First-principles data

tetragonal V2Co2Au(100) surface [#127], 13.6 Å thick film / r²SCAN (remark: doubtful: it includes the strain energy of another functional's geometry) / surface energy: 2.57 J/m2
NiCu6Zn [P4/mmm] / r²SCAN / ΔEf: -0.03 eV atom⁻¹
ScTi3In3 [P63/m], (0001) surface, 9.4 Å film / r²SCAN / surface energy: 1.25 J/m2
orthorhombic YWO4 [#65] / PBEsol / bulk elastic modulus: 193 GPa